{"formula": "gas-phase dissociative electron attachment e⁻ + Sb(vinyl)Cl2 → Sb(vinyl)Cl⁻ + Cl", "xc": "r2SCAN-D4//ωB97X-D3(BJ)", "remark": "not checked against measurements", "thermochemical threshold at 0 K [eV]": 1.77}
{"formula": "gas-phase dissociative ionization e⁻ + SnMe3(CH2Ph) → SnMe2(CH2Ph) + CH3⁺ + 2 e⁻", "xc": "ωB97M-V//ωB97X-D3(BJ)", "remark": "not checked against measurements", "thermochemical threshold at 0 K [eV]": 12.69}
{"formula": "ionizing collision of an electron with a free SiHFBr₂ molecule producing SiFBr₂ + H⁺ + 2e", "xc": "CCSD(T)//ωB97X-D3(BJ)", "remark": "not checked against measurements", "thermochemical threshold at 0 K [eV]": 17.53}
{"formula": "gas-phase dissociative electron attachment e⁻ + TiMeCl3 → TiMeCl2 + Cl⁻", "xc": "B2GP-PLYP-D3(BJ)//ωB97X-D3(BJ)", "remark": "not checked against measurements", "thermochemical threshold at 0 K [eV]": 0.82}
{"formula": "gas-phase dissociative electron attachment e⁻ + HNEtMe → CH3NHCHCH3 + H⁻", "case": "parent molecule: ethylmethylamine", "xc": "ωB97M-V//ωB97X-D3(BJ)", "remark": "not checked against measurements", "thermochemical threshold at 0 K [eV]": 3.05}
{"formula": "the gas-phase dissociative electron attachment e⁻ + RhOI2 → RhI2⁻ + O", "xc": "ωB97M-V//ωB97X-D3(BJ)", "remark": "not checked against measurements; unsure, as CCSD(T) disagrees", "thermochemical threshold at 0 K [eV]": -0.42}
{"formula": "the gas-phase dissociative electron attachment e⁻ + GaHI → GaI⁻ + H", "xc": "ωB97M-V//ωB97X-D3(BJ)", "remark": "not checked against measurements", "thermochemical threshold at 0 K [eV]": 0.54}
{"formula": "the gas-phase ion-pair formation e⁻ + SnCl4(NCMe) → SnCl4⁻ + MeCN⁺ + e⁻", "case": "NCMe: acetonitrile", "xc": "B2GP-PLYP-D3(BJ)//ωB97X-D3(BJ)", "remark": "not checked against measurements", "thermochemical threshold at 0 K [eV]": 9.93}
{"formula": "gas-phase dissociative ionization e⁻ + InMe2(SH) → InMe2 + SH⁺ + 2 e⁻", "xc": "B2GP-PLYP-D3(BJ)//ωB97X-D3(BJ)", "remark": "not checked against measurements", "thermochemical threshold at 0 K [eV]": 13.68}
{"formula": "F⁻ production by DEA to gas-phase SnFCl₂ with SnCl₂ as the neutral fragment", "xc": "ωB97M-V//ωB97X-D3(BJ)", "remark": "not checked against measurements", "thermochemical threshold at 0 K [eV]": -0.46}
{"formula": "gas-phase dissociative ionization e⁻ + SiMe3(nPr) → SiMe3 + nPr⁺ (rearranged) + 2 e⁻", "xc": "B2GP-PLYP-D3(BJ)//ωB97X-D3(BJ)", "remark": "not checked against measurements", "thermochemical threshold at 0 K [eV]": 10.90}
{"formula": "gas-phase dissociative electron attachment e⁻ + CuCp(OH2) → CuCp⁻ + H2O", "xc": "r2SCAN-D4//ωB97X-D3(BJ)", "remark": "not checked against measurements; a structure keeps a stray imaginary mode", "thermochemical threshold at 0 K [eV]": -0.03}